C<sub>24</sub>H<sub>28</sub>B<sub>2</sub>CaN<sub>16</sub>O<sub>2</sub> (P-1) / r2SCAN+rVV10 / volume 10.1 Å³/atom
FeOTe (Pmma) / r2SCAN+rVV10 / sizes of spin moments (with spin-orbit coupling, Fe) 3.41 μB
RbLiMoO<sub>4</sub> (Cc) / r²SCAN / hole mass (along c) 4.8 m_e / hole mass (along b) 13 m_e / hole mass (normal to the bc plane) 26 m_e
PtSiSb (Pbca) / r²SCAN / r2SCAN gap without the coupling 0.21 eV
Zr<sub>2</sub>RhGa (P2<sub>1</sub>/m) / r²SCAN / mean Bader basin volume (Zr) 15.1 Å³ / mean Bader basin volume (Rh) 24.4 Å³ / mean Bader basin volume (Ga) 21.1 Å³
Cs2YScTe4 (P2/m) / r2SCAN+rVV10 / formation energy -1.57 eV/atom
La<sub>2</sub>ScIn<sub>3</sub> (P4/mmm) / r²SCAN / states at the Fermi level per eV per atom of its element (La 5d) 0.74 / states at the Fermi level per eV per atom of its element (La 4f) 0.10 / states at the Fermi level per eV per atom of its element (Sc 3d) 0.83 / states at the Fermi level per eV per atom of its element (In 5s) 0.049 / states at the Fermi level per eV per atom of its element (In 5p) 0.25
InZrY2O (P4/mmm, no. 123) / r²SCAN / absorption of a small sphere in water (400 to 700 nm) 18 μm²/μm³ / absorption of a small sphere in water (700 to 1350 nm) 5.2 μm²/μm³
Li<sub>3</sub>AgAt<sub>4</sub> (I-42m) / r2SCAN+rVV10 / energy above hull 26 meV/atom / density 5.62 g/cm³ / formation energy with spin-orbit coupling -0.757 eV/atom
C3H3F3LiNO3S (No. 14) / r2SCAN+rVV10 / bulk modulus 13 GPa
RuCu<sub>2</sub>Zn<sub>5</sub> (I4/mmm) / r²SCAN / unscreened plasma energy of free electrons 5.21 eV / least unscreened plasma energy over polarisations 4.06 eV / lowest plasmon 14.86 eV / plasmonic quality −ε1/ε2 at 633 nm 0.07 / sunlight absorbed by an opaque piece 39 % / daylight through a 10 nm film 26 %
FrCr(SeO<sub>4</sub>)<sub>2</sub> (R-3) / r2SCAN+U / field gradient Vzz (Fr) 11.6 ×10²¹ V/m² / field gradient's asymmetry (Fr) 0.00 / field gradient Vzz (Cr) -0.88 ×10²¹ V/m² / field gradient's asymmetry (Cr) 0.00 / quadrupole coupling size (Cr) 3.19 MHz / highest NQR line (Cr) 1.59 MHz
LaFeSi<sub>2</sub> (Pnma) / r²SCAN / plasma frequency 2.27 eV / rms Fermi velocity 2.80 ×10⁵ m/s / resistivity times mean free path 28.6 ×10⁻¹⁶ Ω m² / lowest plasma frequency 1.57 eV / highest plasma frequency 2.91 eV / resistivity times mean free path along best axis 18.8 ×10⁻¹⁶ Ω m²
MoCo<sub>2</sub>Ru (Pmm2) / r²SCAN / magnetic moment 0.00 μB/atom
Ru<sub>2</sub>WAl (P4/mmm) / r²SCAN / resistivity times mean free path along worst axis 46.3 ×10⁻¹⁶ Ω m²
weberite-type Ag<sub>2</sub>ZnFeF<sub>7</sub> / r2SCAN+U / electrons per atom (filled shells, F 2p) 5.7 / band centre from the valence band top (filled shells, F 2p) -4.47 eV